Calculated properties

- graphene-adsorbed Cl2 (free-standing sheet, no substrate), associative (non-dissociative) adsorption at 0.77 nm⁻²: r2SCAN+rVV10 closest nonbonded contact between adsorbate Cl and surface C 2.94 Å, largest change in Cl–Cl bond distance upon adsorption 0.021 Å